First-principles data

a Si dangling bond (backed by three O) near the interface of SiO2 on Si0.5Ge0.5(001) strained to Si, 3.6 Å into the amorphous SiO2 from interface 2, total charge 0, reaction: Si-H + H′2 → Si-H′ + HH′ by HISS (remark: one path at one site in one model; an end point may not be fully relaxed; the same calculation in HSE06 missed its lab check) -> Ea,fwd 2.52 eV, activation energy of the reverse reaction 2.77 eV, reaction energy -0.25 eV